With r2SCAN+rVV10, we obtain for the reaction HCl(g) → Cl(surface) + 1/2 H2(g) on initially bare Si(111), with adatoms and rest atoms (2×2), after adsorbing 10.4 Cl per nm² (1.53 nm² cell) (remark: this method missed its lab check on metals; a rebuilt layer, which a real surface needn't reach) an avg. reaction energy, zero to current coverage of -1.55 eV.

With rev-vdW-DF2//r2SCAN+rVV10, we obtain for the reaction NH3(g) → N(surface) + 3/2 H2(g) on N adsorbed on clean Al(100), coverage 0.8 nm⁻² (1.27 nm² surface cell) (remark: r2SCAN+rVV10 missed its lab check; a rebuilt layer, which a real surface needn't reach) an avg. reaction energy, zero to current coverage of -0.39 eV.

Calculations on the reaction N(surface) + 3/2 Br2(g) → 3 Br(surface) + 1/2 N2(g) on rearranged form of bare β-Si3N4(0001), after replacing 1.3 N per nm² by 3 Br each (1.50 nm² cell) with HSE06//r2SCAN+rVV10 (remark: not checked against measurements; a rebuilt layer, which a real surface needn't reach; its edge-sharing tetrahedra may be unusually reactive) yield an avg. reaction energy, zero to current coverage of -7.22 eV.

With rev-vdW-DF2//r2SCAN+rVV10, we obtain for the reaction HCl(g) → HCl(surface, split or whole) on hydroxyl-terminated monoclinic ZrO2(001) with 7.5 bridging OH/nm², loaded with 7.5 HCl/nm² (1.07 nm² surface cell) (remark: not checked against measurements; a rebuilt layer, which a real surface needn't reach) an avg. reaction energy, zero to current coverage of -0.89 eV and an average reaction energy from 5.6 per nm² to this coverage of -0.43 eV.

Calculations on the reaction H2O(g) → O(surface) + H2(g) on initially bare Rh(111), after adsorbing 12.1 O per nm² (0.75 nm² cell) with RPBE//r2SCAN+rVV10 (remark: r2SCAN+rVV10 missed its lab check; a rebuilt layer, which a real surface needn't reach; r2SCAN+rVV10's magnetism here may be an artefact) yield an avg. reaction energy, zero to current coverage of 1.24 eV.

Calculations on the reaction O(surface) + 2 HCl(g) → 2 Cl(surface) + H2O(g) on initially bare α-Al2O3(1-102), after replacing 4.1 O per nm² by 2 Cl each (1.22 nm² cell) with (RPA+rSE)@PBEsol//r2SCAN+rVV10 (remark: not checked against measurements; a rebuilt layer, which a real surface needn't reach) yield an avg. reaction energy, zero to current coverage of -1.00 eV.

With rev-vdW-DF2//r2SCAN+rVV10, we obtain for the reaction 1/2 Cl2(g) → Cl(surface) on Cl adsorbed on clean Au(100), coverage 17.8 nm⁻² (1.34 nm² surface cell) (remark: r2SCAN+rVV10 missed its lab check; a lower structure may exist; a rebuilt layer, which a real surface needn't reach) an avg. reaction energy, zero to current coverage of -0.69 eV and an average reaction energy from 11.9 per nm² to this coverage of -0.39 eV.

With RPA@PBEsol//r2SCAN+rVV10, we obtain for the reaction 1/2 H2(g) → H(surface) on initially clean GaN(10-10) after adsorption of 4.1 H atoms per nm² (0.99 nm² surface cell) (remark: not checked against measurements) an avg. reaction energy, zero to current coverage of -0.93 eV.